{"formula": "Ag4In7Bi", "sg": "Amm2", "case": "Cd substituting for In (site 2 of 5), 14.3% Cd", "xc": "r²SCAN", "remark": "doubtful", "electronic DOS in a window of about ±0.4 eV centered on the Fermi energy [states/eV per atom]": 0.331}